Calculated properties

formula & symmetry & system & functional & remark & result \\
\hline
reaction NiCp(NO)* + H* → Ni(NO)* + CpH* on Si-terminated NiSi2(111) precovered with 7.8 H per nm² & - & 1.15 nm² surface supercell & harmonic transition-state theory on RPBE//rev-vdW-DF2 & the layer rearranges into a higher form than its reference, and a lower one may exist; the surface itself rearranges; DFT didn't follow the whole path; may be too fast, as any rise to the separated fragments isn't counted & log10 of the forward rate coefficient in s⁻¹ per surface site at 200 °C, for unit coverages of the reactants 2.5; log10 of the forward rate coefficient in s⁻¹ per surface site at 300 °C, for unit coverages of the reactants 4.3; log10 of the forward rate coefficient in s⁻¹ per surface site at 400 °C, for unit coverages of the reactants 5.5 \\
HfO2 & Pca21 & interstitial O, net spin 1 μB at charge -1 and 0 μB at charge -2 & r²SCAN & one charge is never the lowest (negative U); from an extrapolated curve; such values missed their lab check & Franck–Condon relaxation energy in charge state -1 after a vertical transition from charge state -2 1.18 eV; Huang-Rhys parameter for charge state -1, from the relaxed geometry of charge state -2 38 \\
gas-phase abstraction reaction of NbF$_5$ with GeH$_3$ to give NbF$_4$ and GeH$_3$F & - & - & PBE0-D3(BJ)//ωB97X-D3(BJ) & the same calculation in ωB97M-V missed its lab check on activation energies & ΔH‡ (298 K, doublet path, vs. separated reactants) 7.3 kJ/mol \\
orthorhombic (Pca2_1) Hf$_{0.5}$Zr$_{0.5}$O$_2$(001) ferroelectric capacitor with Ta-terminated TaN(111) electrodes at zero bias & - & 8 cation planes thick, ordered alloy, rock-salt TaN strained to fit the film, abrupt single-domain model, polarization counted from cubic fluorite, with 1/2 O removed and 1/2 N added for each outermost cation at its top interface, at the top electrode & PBEsol with a finer k-mesh on r2SCAN+rVV10 geometries & the same calculation in r2SCAN+rVV10 missed its lab check; an electrode reconstructed; a band edge is near the Fermi level in r2SCAN+rVV10, so carriers may spill into the film; electrons in the film probably pin an interface's barrier; includes any change in the interface's bonding & Δφ$_{Bn}$ on switching P from pointing toward the electrode to pointing away from it 0.96 eV \\
aqueous oxidation of the Si-Si bond of Si(OSiH3)(SiH3)(OH)-SiH3 (a cluster model of silicon with oxygen) by peracetic acid & - & 3 further explicit waters, etchant at 1 mol/L, a second alternative to the lowest path found, one-step oxidation & ωB97M-V/C-PCM//B3LYP-D4 & this method missed its lab check & activation free energy at 25 °C (largest rise from the reactants or any earlier minimum) 99.8 kJ/mol \\
amorphous Ga-Zn oxide (Ga:Zn = 2:1) & - & Ga atom (bonded to 4 O; 2.62 Å from the defect) at interstitial H (charge -1; as a hydroxyl; nearest metals Ga at 2.4 Å, Ga at 2.5 Å, Ga at 2.6 Å, Ga at 2.8 Å and Zn at 3.0 Å) & r²SCAN & not checked against measurements; a learned potential made the glass; metals trap two of the electrons; includes a lasting rearrangement of the glass; without the cell's charged background, about 0.2 eV higher per unit of positive charge; with the core hole its sign may differ & initial-state ΔBE(Ga 1s) vs. the Ga mean in the defect-free film 0.36 eV; initial-state chemical shift of the Ga 1s XPS binding energy from the same atom's defect-free value 0.04 eV \\
As$_2$Se$_3$ in the amorphous state & - & reaction Se-Se + H2O → Se-OH + H-Se of one molecule with one Se-Se bond, at the bond giving the lowest saddle point located & PBE0-D3(BJ) on r2SCAN+rVV10 geometries & barely checked against measurements; a learned potential made the glass; probably about 0.2 eV too low, to judge by coupled cluster on molecules & energy barrier relative to the most stable pre-reaction complex at the bond 1.40 eV \\
amorphous mixed oxide of indium, gallium and zinc in the atomic proportions 1:3:2 & - & Zn atom (bonded to 4 O; 3.76 Å from the defect) at an O vacancy (charge 0; the missing O was bonded to 2 Ga and 1 Zn; nearest metals Ga at 1.7 Å, Ga at 1.7 Å, Zn at 2.8 Å, Ga at 3.2 Å and Ga at 3.3 Å) & r²SCAN & not checked against measurements; a learned potential made the glass; with the core hole its sign may differ & initial-state ΔBE(Zn 1s) vs. the Zn mean in the defect-free film -0.32 eV; initial-state chemical shift of the Zn 1s XPS binding energy from the same atom's defect-free value 0.12 eV \\
diamond(111), with one H on each top C atom, after adsorbing 1.1 HF per nm² & - & surface unit cell of 0.88 nm² & r2SCAN+rVV10 & a rebuilt layer, which a real surface needn't reach; from a provisional projection; this coverage is unstable against its neighbours, or a lower structure was missed & mean ICOHP for F-C pairs where the added F binds to 1 C -9.79 eV; ⟨ICOBI⟩(F–C), added F, CN_C = 1 0.79 \\
clean (111) surface of bixbyite Y$_2$O$_3$ & - & ligand transfer O* + PCl3 → O-PCl2* + Cl*, which hands Cl to a top Y atom (originally bonded to 5 O), surface unit cell of 1.94 nm² & transition-state theory on ωB97M-V//r2SCAN+rVV10 & not checked against measurements; a barrierless path may exist; a lower path may exist; the ligand ends on another atom & lg(k/s⁻¹) at 150 °C, reactant already adsorbed 10.5; lg(k/s⁻¹) at 250 °C, reactant already adsorbed 10.9; lg(k/s⁻¹) at 350 °C, reactant already adsorbed 11.2 \\
SiH$_3$N(CH$_3$)$_2$ on CoSi(100) with mixed Co/Si termination and an iPr-dad precoverage of 0.6 per nm² & - & 1.56 nm² cell, iPr-dad: 1,4-diisopropyl-1,4-diazabutadiene & r2SCAN+rVV10//rev-vdW-DF2 & the same calculation in rev-vdW-DF2 missed its lab check on clean surfaces; it may split as it lands; an adsorbed state may be short-lived; the slab's lower magnetic state isn't used; the clean surface's cell may differ in width & change in E$_{ads}$ with respect to the pristine surface (positive = less strongly bound) 0.04 eV \\
V_O defect in the interface region of SiO$_2$ on Si(111) & - & 2.4 Å deep in the a-SiO$_2$ layer measured from interface 1, bonded to 2 Si & HSE06 & one site in one model; the carrier is trapped on other atoms nearby; its rebonding leaves an atom further out short of a bond; this method missed its lab check & Hubbard U of the defect level, U_eff, with q = +1 as the middle charge state -0.75 eV \\